aluminium nitride, Ti$_{\mathrm{Al}}$-Be$_{\mathrm{Al}}$ associate, lowest formation energy configuration for each q / HSE (remark: its two charges lie on unlike sites or axes; not checked against measurements) / ε(+1/0) − E$_{VBM}$ at ΔV/V = -1.5% (hydrostatic): 0.345 eV / ε(+1/0) − E$_{VBM}$ at ΔV/V = +1.5% (hydrostatic): 0.463 eV / defect level E(+1/0) − E$_{v}$, (001) biaxial strain of -2%: 0.512 eV / defect level E(+1/0) − E$_{v}$, (001) biaxial strain of +2%: 0.265 eV / defect level E(+1/0) − E$_{v}$ in the most stable orientation, uniaxially stressed along [100] to -1% strain: 0.428 eV / defect level E(+1/0) − E$_{v}$ in the most stable orientation, uniaxially stressed along [100] to +1% strain: 0.374 eV